| Compound | Symmetry | Functional | ΔE_rxn (RPA) for loss of Zn(s) [eV per Zn atom] |
|---|---|---|---|
| RhZn5 | Immm | the RPA on a reaction (on r²SCAN's orbitals) | 0.02 |
| Rh3Zn5 | Cmmm | the RPA on a reaction (on r²SCAN's orbitals) | 0.28 |